{"compound": "monoclinic Fe4Co6AlGa", "space_group": "C2/m", "method": "r²SCAN", "mean Al–neighbor distance (8 nearest neighbors) [Å]": 2.480, "mean Ga–neighbor distance (8 nearest neighbors) [Å]": 2.482}